DFT results

formula; space group; system; theory; remark; result
amorphous ZrO2 on amorphous Al2O3; -; "Zr atom (bonded to 1 H at 1.97 Å and 6 O at 2.04 to 2.25 Å; bonded to the added H; 2.9 Å into the amorphous ZrO2 from the interface) at interstitial H (charge -1; 2.0 Å into the amorphous ZrO2 from the interface) in a stack"; PBEsol ΔSCF on HSE06 geometries; "atoms' shifts narrowly missed their lab check; one small model of the interface"; "Zr 3d CLS vs. mean BE inside defect-free a-ZrO2 -0.48 eV; initial-state (IS) core-level shift ΔE_IS of Zr 3d, with the mean binding energy inside the defect-free amorphous ZrO2 taken as zero -0.45 eV; final-state relaxation component of the zirconium 3d photoemission shift from the average line inside the amorphous ZrO2 before the defect is introduced -0.03 eV"
monoclinic HfO2; P21/c; Ta on Hf's site next to Zr on Hf's site, charge +1, atom: Zr with 7 O at 2.03 to 2.33 Å, part of the defect; r²SCAN ΔSCF; such values missed their lab check, which had only other elements; "Zr 3d core-level binding energy shift relative to substitutional Zr on the Hf site in charge state 0 0.19 eV; initial-state Zr 3d binding-energy shift with respect to the Zr_Hf defect with charge 0 0.18 eV; final-state relaxation contribution to the Zr 3d BE shift (reference: Zr on the Hf sublattice at charge 0) 0.01 eV"
amorphous ZrO2 on amorphous SiO2; -; "Zr atom (bonded to 7 O at 1.97 to 2.55 Å; 2.8 Å from the defect's centre; 2.9 Å into the amorphous ZrO2 from the interface) at interstitial H (charge +1; 4.6 Å into the amorphous ZrO2 from the interface) in a stack"; PBEsol ΔSCF on HSE06 geometries; "atoms' shifts narrowly missed their lab check; one small model of the interface"; "Zr 3d binding energy shift with respect to the same atom without the defect 0.38 eV; initial-state term of ΔE_B(Zr 3d) relative to the same atom in the defect-free model 0.36 eV; ΔE_B^final(Zr 3d), screening term only, vs. the same atom without the defect 0.02 eV"
orthorhombic Hf0.5Zr0.5O2(100) on amorphous SiO2; -; "Zr atom (bonded to 1 H at 2.00 Å and 6 O at 2.05 to 2.21 Å; bonded to the added H; 1.6 Å into the orthorhombic Hf0.5Zr0.5O2 from the interface) at an O vacancy with added H (charge +1; 0.8 Å into the orthorhombic Hf0.5Zr0.5O2 from the interface) in a stack"; r²SCAN ΔSCF on HSE06 geometries; "atoms' shifts narrowly missed their lab check; one small model of the interface; the alloy is an ordered stand-in"; Zr 3d core-level binding-energy shift relative to the mean line inside the defect-free orthorhombic Hf0.5Zr0.5O2 0.21 eV